First-principles data

Sn2S3Se (Pm) by r2SCAN+rVV10 (remark: doubtful) => average electron effective mass 0.35 m_0